1. Rb3RuH6 (Fm-3m), at 3 GPa: HSEsol maximum spin magnetic moment on a single atom 0.953 μB